Computed values

Task: estimate the harmonic transition-state theory on r²SCAN+rVV10//rev-vdW-DF2 result for the PtCl(CO)2* → PtCl(CO)* + CO* reaction on silicon-terminated PtSi(011) (axes b < a < c) (remark: the same calculation in rev-vdW-DF2 missed its lab check on barriers; the barrier may be too low, as DFT didn't follow the whole path).
Answer: log10 of the reverse rate coefficient in s⁻¹ per surface site at 300 °C, for unit coverages of the reacting species 3.0

Q: What does a mean-field microkinetic model on optB88-vdW//rev-vdW-DF2 (worse than guessing on published processes) give for thermal ALD of Rh on Rh(111) from Rh(EtCp)(cod), then N2H4 (doses: 10 Pa for 2 s then 100 Pa for 10 s, with 5 s purges, cod: 1,5-cyclooctadiene) (remark: this model missed its lab check; the model has no sink for the precursor's carbon, so any that stays limits growth; no sign that the precursor is stable)?
A: The ALD process window, max. temperature (50–400 °C scanned) is 400 °C.